Simulation summary

formula, case, method, remark, net Mo GPC at 200 °C [atoms/nm²]
MoO2I2/HCOOH thermal ALD process for Mo on Mo(321), "doses: 10 Pa for 2 s then 100 Pa for 10 s, with 5 s purges", a mean-field microkinetic model on optB88-vdW//rev-vdW-DF2 (worse than guessing on published processes), "this model missed its lab check; every site acts as a step edge in the model; saturation is unsure, as dense layers rebuild the surface; no growth of Mo, with solid MoO2 favoured; that may be false, as this functional puts deposition too far uphill; not yet steady", 0.014